Calculations on the aqueous equilibrium [Zr(H2O)8]⁴⁺ + F⁻ ⇌ [ZrF(H2O)7]³⁺ + H2O with ωB97M-V/C-PCM//B3LYP-D4 with no outer waters (remark: the same calculation in ωB97M-V/SMD missed its lab check) yield a log10 of the stability constant at 25 °C of 34.0.
Calculations on the reaction 2 NiAl(s) + Al(CH3)3(g) → Ni2Al3(s) + 3/4 C(s) + 9/4 CH4(g) with rev-vdW-DF2 (remark: this method missed its lab check, putting depositions too far uphill) yield an electronic energy change of the reaction, ΔE of -1.76 eV, a thermodynamic driving force as ΔG of reaction at 200 °C, each gas at 1 bar of -2.04 eV, a thermodynamic driving force as ΔG of reaction at 300 °C, each gas at 1 bar of -2.10 eV and a thermodynamic driving force as ΔG of reaction at 400 °C, each gas at 1 bar of -2.16 eV.
With DD-PBE0 on HSE06 geometries, we obtain for the V(Al)–H(i) complex in aluminum nitride (AlN) (charge +1, spin 3/2, about Cs symmetry, nucleus: Al with 4 N at 1.87 to 1.88 Å, 1.88 Å from the atom with the most spin, mean of 2 alike, the lower in isotropic coupling's size of 2 such) (remark: a state with opposed spins is lower; the ground state is unsure; the isotropic part lacks core polarization) an isotropic component of the aluminum-27 hyperfine interaction of -9.29 MHz and a b(²⁷Al) = (A∥ − A_iso)/2 of 0.42 MHz.
With B2GP-PLYP-D3(BJ)//ωB97X-D3(BJ), we obtain for the dissociative attachment of a free electron to InF2 (gas phase, products InF⁻ and F) (remark: not checked against measurements) a thermochemical onset at 0 K of 2.28 eV.
With optB88-vdW on rev-vdW-DF2 geometries, we obtain for an ordered monolayer of the thiol C18H38S (R-SH → RS* + H*, R = octadecyl, H* on a surface anion) on bare wurtzite ZnO(10-10) (3-molecule cell, 4.47 molecules/nm²) (remark: not checked against measurements) a monolayer formation energy per molecule from the uncoated substrate and the vapor (negative values favorable) of -3.86 eV.
Calculations on gaseous GaCl2(dmp)⁺ (doublet, cation of: dichloro(3-dimethylaminopropyl)gallium) with ωB97X-D3(BJ) yield a ZPE of 4.678 eV.
Calculations on the reaction [Fe(H2O)6]²⁺ + C6H4O2²⁻ ⇌ [Fe(C6H4O2)(H2O)4] + 2 H2O in aqueous solution (ligand, in any protonation state: catecholate) with r2SCAN-D4/SMD//B3LYP-D4 with 12 explicit outer waters (remark: the same calculation in ωB97M-V/SMD missed its lab check; the method's mean absolute error on like measurements is 1.9 log units) yield a log10 of the stability constant at 25 °C of 14.4.
With r2SCAN, we obtain for carbon diffusing interstitially in trinickel aluminide (Ni3Al) [Pm-3m] (remark: not checked against measurements; run without spin, though r2SCAN would give the crystal moments) a migration energy for three-dimensional diffusion excluding zero-point energy of 2.86 eV and a migration energy for three-dimensional diffusion including zero-point energy of 2.81 eV.
Calculations on thermal ALD of TiAl on Al-terminated γ-TiAl(110) from TiBr4, then Al(CH3CH(CH2)CH3)3 (doses: 10 Pa for 2 s then 100 Pa for 10 s, with 5 s purges) with a mean-field microkinetic model on RPBE//rev-vdW-DF2 (worse than guessing on published processes) (remark: this model missed its lab check; saturation is unsure, as dense layers rebuild the surface; no growth of TiAl; that may be false, as this functional puts deposition too far uphill; not yet steady) yield a net per-cycle Al growth at 100 °C of 0.00 atoms/nm² and a net per-cycle Ti growth at 100 °C of -0.033 atoms/nm².
With HSE06, we obtain for the N(i) defect in β-gallium oxide (energetically preferred configuration in each charge state) (remark: not checked against measurements) a relaxation volume in charge state 0 of 10.6 Å3.
With HSE06, we obtain for one Cl atom replacing one O atom in amorphous In-Ga-Zn oxide (In:Ga:Zn atomic ratio 1:3:2) (original O-site coordination: 1 Ga + 3 Zn at 1.82, 1.99, 2.00 and 2.02 Å, respectively) (remark: a learned potential made the glass; not checked against measurements; one site in one model; includes a lasting rearrangement of the glass) a (+/−) thermodynamic transition level below the conduction band edge of -0.20 eV.
With rev-vdW-DF2, we obtain for the elementary step Al(N(CH3)2)Cl* → N(CH3)2* + AlCl* over RhAl(110) (Al/Rh-terminated) (remark: this method missed its lab check) an activation energy (Ea) relative to the adsorbed reactant state of 0.70 eV.
Calculations on the OH⁺ + Cl + 2e⁻ channel in electron ionization of gaseous HOCl with r2SCAN-D4//ωB97X-D3(BJ) (remark: not checked against measurements) yield a thermochemical onset at 0 K of 15.28 eV.
With ωB97M(2)//PBE0-D3(BJ), we obtain for the gas-phase reaction LaCl3(NH2Me) → LaCl3 + MeNH2 (remark: not checked against measurements) a BDE at 298 K of 131.3 kJ/mol.
Calculations on the B(Si)–C(N) complex in β-silicon nitride (charge +1, spin 1/2, on the N site with 3 Si at a mean 1.73 Å, about C1 symmetry, nucleus: Si with 4 N at 1.70 to 1.91 Å, 2.71 Å from the atom with the most spin) with PBEsol on HSE06 geometries yield a spin density integrated over the atom's Voronoi cell of 0.012 electrons.
With LDA, we obtain for SrTiO3 in the perovskite structure with 1 Na and 1 F substituting for Sr and O, respectively, per 4 f.u. (zero-stress geometry with Cm symmetry, lowest-energy atomic arrangement found, axes chosen so that apc ≤ bpc ≤ cpc) (remark: the same calculation in r2SCAN+rVV10 missed its lab check; the cell is polar, so this may be a frozen ferroelectric's response; omits the quantum motion that keeps real SrTiO3 non-polar) a soft-mode wavenumber along a of 151 cm-1, a frequency of the soft mode polarized along b of 65 cm-1, a c-axis soft-mode frequency of 218 cm-1, a soft-mode fraction of the ionic dielectric tensor component ε_ion,aa of 0.11, a soft-mode fraction of the ionic dielectric constant along b of 0.39 and a soft-mode dielectric strength normalised to the sum over all polar phonons (E ∥ c) of 0.43.